Computed values

compound, space group, system, functional, remark, result
Mo, Im-3m, "substitutional Al-Ti pair (both on Mo sites), supercell with 108 lattice sites", PBEsol on rescaled r2SCAN geometries, the same calculation in r2SCAN missed its lab check on indium's pairs in Cu and Ag, "binding energy (of the most stable configuration found, positive if they attract) -0.008 eV"
bare Ir(111) substrate, -, "ordered monolayer of the carboxylic acid C12H25NO2 (R-COOH → RCOO* + ½ H2, R = 11-aminoundecyl), 5.24 × 10¹⁴ molecules/cm², 1 per cell", BEEF-vdW on rev-vdW-DF2 geometries, not checked against measurements, work function of the uncoated surface 5.72 eV
substitutional Mn at a Si site of the coincidence interface joining Si-terminated NiSi2(111) to O-terminated alpha-quartz SiO2(0001), -, "solute replacing Si, d = 2.0 Å from the interface plane, solute density 1/0.88 nm⁻², coincidence cell 7:4, twist 19.1°, ε(SiO2) = 2.4%, 2.4%", r2SCAN, "not checked against measurements; an idealized interface, with no sites tried inside the SiO2; the partner has distorted", segregation energy from a substitutional site in bulk NiSi2 (negative if bound) 0.87 eV
WSi2, I4/mmm, "zirconium impurity atoms dissolved, chemical potentials bounded by the elemental phases or spontaneous vacancy formation, competing compounds not considered", PBEsol on r2SCAN geometries, the same calculation in r2SCAN missed its lab check; may not be converged with the cell's size; this route is in doubt, "equilibrium activation energy of diffusion by W vacancies, from its most stable site (W-rich) 9.85 eV; equilibrium activation energy of diffusion by W vacancies, from its most stable site (Si-rich) 8.51 eV"
ZrSi2, Cmcm, "vacancy-assisted Cu migration, replacing Si, paired with a vacancy on the Si sublattice, axis lengths c < a < b", RPBE on r2SCAN geometries, the same calculation in r2SCAN missed its lab check, activation energy of diffusion at a fixed vacancy concentration 1.30 eV
Si2CN4, Aea2, substitutional La impurity at the Si site (La_Si), r2SCAN, a lower state may be missing, unpaired electrons (charge -3) 0.0
HfSi2, Cmcm, "isolated [100] wire in vacuum, 0.82 nm in diameter,, 12-atom Hf4Si8 repeat unit, axial transport at 300 K", r2SCAN, not checked against measurements; partly reconstructed from the ideal cut, ballistic conductance 2.90 G₀; ballistic conductance per cross-sectional area 0.424 ×10¹⁵ S/m²; ratio to the bulk's ballistic conductance per area 1.16; ratio to the bulk's conductivity (at the same constant relaxation time) 0.515
MgO, Fm-3m, "Zn on Mg's site, charge +1, spin 1/2, about D2h symmetry, nucleus: O with 6 Mg at 2.09 to 2.12 Å, 3.01 Å from the atom with the most spin, mean of 4 alike", DD-PBE0 on HSE06 geometries, -, isotropic ¹⁷O hyperfine coupling a -0.68 MHz; axial ¹⁷O hyperfine coupling b (A∥ = a + 2b) -1.59 MHz; quadrupole coupling eQVzz/h of ¹⁷O -0.35 MHz; net spin on the atom (in its Voronoi cell) 0.008 electrons